{"formula": "rutile magnesium fluoride", "case": "Mo dopant on a Mg site", "xc": "DFT-r2SCAN", "d_min(Mo–F), q = -2 [angstrom]": 2.09, "off-centre displacement of the Mo atom at charge -2 [angstrom]": 0.79}
{"formula": "α-calcium fluoride", "case": "interstitial Mo atom", "xc": "DFT-r2SCAN", "remark": "this charge state isn't settled", "d_min(Mo–F), q = +5 [angstrom]": 1.97, "d_min(Mo–F), q = +4 [angstrom]": 2.06, "d_min(Mo–F), q = +3 [angstrom]": 2.14, "d_min(Mo–F), q = +2 [angstrom]": 2.21, "d_min(Mo–F), q = +1 [angstrom]": 2.26, "d_min(Mo–F), q = 0 [angstrom]": 2.29}
{"formula": "alpha-aluminium fluoride", "case": "Mo dopant on an Al site", "xc": "DFT-r2SCAN", "d_min(Mo–F), q = -1 [angstrom]": 2.09, "off-centre displacement of the Mo atom at charge -1 [angstrom]": 0.00}